Simulation summary

crystal; case; method; remark; result
an O vacancy with added NH near the interface of amorphous La2O3 on amorphous SiO2; 1.8 Å into the amorphous La2O3 from interface 1; DFT (r2SCAN); "one site in one model; the glass itself may hold the carrier; the passivant doesn't stay bonded at the defect; its depth differs with its charge; the same calculation in HSE06 missed its lab check"; Fermi level above the amorphous La2O3 VBM at which charge states 0 and -2 have equal formation energy 3.21 eV
an O vacancy near the interface of amorphous La2O3 on amorphous HfO2; 3.2 Å into the amorphous HfO2 from interface 2, at a site bonded to 3 Hf; TASK; "one site in one model; a metastable level in HSE06; the same calculation in HSE06 missed its lab check"; Fermi level above the amorphous La2O3 VBM at which charge states +1 and 0 have equal formation energy 3.26 eV